Task: estimate the r2SCAN meta-GGA result for In6P2As3Sb (space group Pmm2).
Answer: lattice constant a 4.320 Å, lattice constant b 13.01 Å and lattice constant c 6.105 Å

Q: What does HSE06 hybrid DFT give for the (110) surface of chalcopyrite GaAlAs2 (space group I-42d) (6.0 Å film)?
A: The mean distance to the nearest neighbour is 2.442 Å, the distance between the film's outermost nuclei is 4.473 Å and the shortest distance between two atoms is 2.427 Å.

Q: What does r2SCAN meta-GGA give for a neutral indium vacancy (site 2 of 5) in In₅Ga₃N₈ (space group Pm, no. 6) (32-atom cell)?
A: The net spin moment of the cell is 3 μB and the largest spin moment on one atom is 0.686 μB.

Q: What does r2SCAN meta-GGA give for a two-dimensional (2D) nanosheet of ZrSeTe (space group P6₃mc, no. 186) (1 layer) (remark: doubtful: the gap is so narrow that the bands may be crossed or inverted)?
A: The calculated band gap is 0.14 eV.

Task: estimate the SOGGA result for hafnium-site molybdenum (next to 6 N) in HfNbCN (space group P3m1, no. 156) (12.5% Mo).
Answer: density of states within about 0.4 eV of the Fermi level 0.339 states/eV per atom

Task: estimate the r2SCAN meta-GGA result for the Cr₄AlGeC₂(11-20) surface (space group P-6m2, no. 187) (4.3 Å film).
Answer: mean distance to the nearest neighbour 2.088 Å, distance between the film's outermost nuclei 2.956 Å and shortest distance between two atoms 1.918 Å

Q: What does r2SCAN meta-GGA give for Cd₈Zn₂SeS₇Te₂ (space group C2, no. 5)?
A: The formation energy is -0.74 eV per atom.

Task: estimate the HSE06 hybrid DFT result for a neutral bromine vacancy (site 2 of 2) in Sc₇NiBr₁₂ (space group R-3, no. 148) (40-atom cell, from the pure elements) (remark: doubtful: it includes the strain energy of another functional's geometry).
Answer: formation energy 3.72 eV

Q: What does r2SCAN+rVV10 give for W substituting for Sn in D019 Fe3Sn (space group P63/mmc) (1 in 6)?
A: The density of states within about 0.4 eV of the Fermi level is 0.653 states/eV per atom, the spin polarisation near the Fermi level is -36.73 %, the net spin moment of the cell is 45.67 μB and the largest spin moment on one atom is 2.751 μB.

Q: What does r2SCAN meta-GGA give for AgCuGa₂Te₂Se₂ (space group C2, no. 5)?
A: The formation energy is -0.42 eV per atom.

Q: What does evGW0@r2SCAN give for AlGaTe₅ (space group Cmc2₁, no. 36)?
A: The calculated band gap is 1.44 eV.

Task: estimate the MACE-MPA-0 (machine-learned potential) result for Hf₅Zn (space group P4/mmm, no. 123).
Answer: formation energy -0.05 eV per atom

Q: What does r2SCAN+rVV10 give for P substituting for Bi (3-fold site) in laitakarite (Bi4Se3) (space group R-3m) (1 in 16)?
A: The substitution energy is 0.35 eV.

Q: What does rMS-RPBEl give for the Pd₂NiSn₄(10-11) surface (space group R-3m, no. 166) (14.4 Å film)?
A: The work function is 4.23 eV.

Q: What does r2SCAN+rVV10 give for neutral oxygen in an interstitial position in Ti₂FeIr (space group Fm-3m, no. 225) (32-atom cell, from the pure elements) (remark: doubtful: it includes the strain energy of another functional's geometry)?
A: The formation energy is -2.70 eV.

Task: estimate the MACE-MPA-0 (machine-learned potential) result for Nb₈Pd (space group I4/mmm, no. 139).
Answer: elastic constant C44 22.73 GPa, Poisson's ratio (Hill average) 0.411, longitudinal speed of sound in a polycrystal 5.032 km/s, transverse speed of sound in a polycrystal 1.952 km/s and elastic Debye temperature 252.0 K